Calculated properties

With PBEsol+DMFT, we obtain for a neutral vacancy on the S sublattice (next to 1 Au and 3 Cr) in AuCr4GaS8 (F-43m, No. 216) (28-atom supercell) (remark: not the ground state) a maximum PM-phase persistent d-shell moment of 3.652 μB and a maximum short-time (τ = 0) d-shell moment of 3.804 μB.
With PBEsol+DMFT, we obtain for TiNiGeSi(100) (Pmn21, No. 31) (3.8 Å thick layer) a maximum PM-phase persistent d-shell moment of 0.182 μB, a maximum short-time (τ = 0) d-shell moment of 1.637 μB and a quasiparticle mass enhancement 1/Z of 1.232.
With PBEsol+DMFT, we obtain for the (110) surface of Nb2MoCo (P4/mmm) (4.5 Å film) a maximum PM-phase persistent d-shell moment of 0.226 μB, a maximum short-time (τ = 0) d-shell moment of 1.764 μB and a quasiparticle mass enhancement 1/Z of 1.234.
Calculations on RuSn2 (I4/mcm, No. 140) with PBEsol+DMFT yield a maximum PM-phase persistent d-shell moment of 0.099 μB, a maximum short-time (τ = 0) d-shell moment of 1.456 μB and a quasiparticle mass enhancement 1/Z of 1.135.
Calculations on MgPt2Ni(100) (I4/mmm, No. 139) (7.8 Å thick layer) with PBEsol+DMFT yield a maximum PM-phase persistent d-shell moment of 0.752 μB, a maximum short-time (τ = 0) d-shell moment of 1.057 μB and a quasiparticle mass enhancement 1/Z of 2.523.
Calculations on Al incorporated on the Zn sublattice in Sc4Co3Zn (P4/mmm, No. 123) (substitution level 1/4) with PBEsol+DMFT yield a maximum PM-phase persistent d-shell moment of 0.304 μB and a maximum short-time (τ = 0) d-shell moment of 1.458 μB.
With PBEsol+DMFT, we obtain for Re substituting for Mn in Y2MnNi4P3 (P-4m2) (1 in 4) a maximum PM-phase persistent d-shell moment of 3.496 μB and a maximum short-time (τ = 0) d-shell moment of 3.649 μB.
With PBEsol+DMFT, we obtain for O incorporated on the N sublattice (next to 4 Cr, 1 Mo and 1 Ta) in TaMo2CrN2 (P4mm, No. 99) (substitution level 1/8) a maximum PM-phase persistent d-shell moment of 2.515 μB and a maximum short-time (τ = 0) d-shell moment of 2.978 μB.
Calculations on Mn2IrSi (F-43m, No. 216) with PBEsol+DMFT yield a maximum PM-phase persistent d-shell moment of 2.954 μB and a maximum short-time (τ = 0) d-shell moment of 3.229 μB.
With PBEsol+DMFT, we obtain for VCo2Ga3 (P4/mmm, No. 123) a maximum PM-phase persistent d-shell moment of 0.311 μB and a maximum short-time (τ = 0) d-shell moment of 1.872 μB.
Calculations on Hf2VC3 (P-3m1, No. 164) with PBEsol+DMFT yield a maximum PM-phase persistent d-shell moment of 0.191 μB, a maximum short-time (τ = 0) d-shell moment of 1.734 μB and a quasiparticle mass enhancement 1/Z of 1.151.
With PBEsol+DMFT, we obtain for Mg4RhAu (P2/m) a maximum PM-phase persistent d-shell moment of 0.060 μB, a maximum short-time (τ = 0) d-shell moment of 0.928 μB and a quasiparticle mass enhancement 1/Z of 1.046.
Calculations on CaCo4In6 (I-42m, No. 121) with PBEsol+DMFT yield a maximum PM-phase persistent d-shell moment of 0.612 μB, a maximum short-time (τ = 0) d-shell moment of 1.506 μB and a quasiparticle mass enhancement 1/Z of 1.869.
With PBEsol+DMFT, we obtain for IrCo2Ni (P-6m2, No. 187) a maximum PM-phase persistent d-shell moment of 0.792 μB, a maximum short-time (τ = 0) d-shell moment of 1.639 μB and a quasiparticle mass enhancement 1/Z of 2.079.
Calculations on In incorporated on the Sn sublattice (site 2 of 3) in ZrMn6Sn6 (P6/mmm, No. 191) (substitution level 1/18) with PBEsol+DMFT yield a maximum PM-phase persistent d-shell moment of 2.394 μB and a maximum short-time (τ = 0) d-shell moment of 2.900 μB.
With PBEsol+DMFT, we obtain for Zn incorporated on the Cr sublattice in CrSbSe3 (Pnma, No. 62) (substitution level 1/8) a maximum PM-phase persistent d-shell moment of 3.232 μB and a maximum short-time (τ = 0) d-shell moment of 3.441 μB.
Calculations on neutral interstitial B in Ti6NO2 (P-31m, No. 162) (27-atom supercell) with PBEsol+DMFT yield a maximum PM-phase persistent d-shell moment of 0.099 μB and a maximum short-time (τ = 0) d-shell moment of 1.579 μB.
Calculations on Ni incorporated on the Zn sublattice in chalcopyrite ZnSiAs2 (substitution level 1/8) with PBEsol+DMFT yield a maximum PM-phase persistent d-shell moment of 0.463 μB and a maximum short-time (τ = 0) d-shell moment of 1.022 μB.
Calculations on Ti substituting for Fe in FeSO4F (C2/c) (1 in 4) with PBEsol+DMFT (remark: not the ground state) yield a maximum PM-phase persistent d-shell moment of 4.796 μB and a maximum short-time (τ = 0) d-shell moment of 4.815 μB.
Calculations on Sr incorporated on the K sublattice in K2TiO3 (Cmcm, No. 63) (substitution level 1/12) with PBEsol+DMFT yield a maximum PM-phase persistent d-shell moment of 0.884 μB and a maximum short-time (τ = 0) d-shell moment of 1.422 μB.
Calculations on Fe3PtNi4 (I4/mmm, No. 139) with PBEsol+DMFT yield a maximum PM-phase persistent d-shell moment of 2.529 μB and a maximum short-time (τ = 0) d-shell moment of 2.757 μB.
With PBEsol+DMFT, we obtain for a neutral vacancy on the Ca sublattice in CaCuO2 (Cmmm, No. 65) (32-atom supercell) a maximum PM-phase persistent d-shell moment of 0.676 μB and a maximum short-time (τ = 0) d-shell moment of 0.941 μB.
With PBEsol+DMFT, we obtain for a neutral vacancy on the C sublattice in NiC2O4 (P21/c, No. 14) (28-atom supercell) (remark: not the ground state) a maximum PM-phase persistent d-shell moment of 1.893 μB and a maximum short-time (τ = 0) d-shell moment of 1.923 μB.
Calculations on ZrTiSn(100) (I4/mmm, No. 139) (5.9 Å thick layer) with PBEsol+DMFT yield a maximum PM-phase persistent d-shell moment of 0.888 μB, a maximum short-time (τ = 0) d-shell moment of 1.848 μB and a quasiparticle mass enhancement 1/Z of 1.409.
With PBEsol+DMFT, we obtain for FeZn2 (Cmcm, No. 63) a maximum PM-phase persistent d-shell moment of 1.843 μB, a maximum short-time (τ = 0) d-shell moment of 2.317 μB and a quasiparticle mass enhancement 1/Z of 4.439.
With PBEsol+DMFT, we obtain for MgMnAu14 (P4/mmm, No. 123) a maximum PM-phase persistent d-shell moment of 3.982 μB and a maximum short-time (τ = 0) d-shell moment of 4.055 μB.
With PBEsol+DMFT, we obtain for BaRhBiO6 (P312) a maximum PM-phase persistent d-shell moment of 1.255 μB and a maximum short-time (τ = 0) d-shell moment of 1.819 μB.
With PBEsol+DMFT, we obtain for Mn incorporated on the Cu sublattice in L12-ordered Au3Cu (Mn doping level: 25%) a maximum PM-phase persistent d-shell moment of 4.007 μB and a maximum short-time (τ = 0) d-shell moment of 4.078 μB.
Calculations on a thin (110)-oriented layer of MoP (thickness: approx. 8 Å) with PBEsol+DMFT yield a maximum PM-phase persistent d-shell moment of 0.526 μB, a maximum short-time (τ = 0) d-shell moment of 1.881 μB and a quasiparticle mass enhancement 1/Z of 1.307.
With PBEsol+DMFT, we obtain for a neutral La-on-Cu antisite (6-fold site) in LaCu7O12 (Im-3, No. 204) (40-atom supercell) a maximum PM-phase persistent d-shell moment of 0.143 μB and a maximum short-time (τ = 0) d-shell moment of 0.994 μB.
With PBEsol+DMFT, we obtain for Mg2VI6 (P-31m, No. 162) a maximum PM-phase persistent d-shell moment of 3.015 μB and a maximum short-time (τ = 0) d-shell moment of 3.103 μB.
Calculations on FePd3Cu (Cmcm) with PBEsol+DMFT yield a maximum PM-phase persistent d-shell moment of 2.979 μB and a maximum short-time (τ = 0) d-shell moment of 3.085 μB.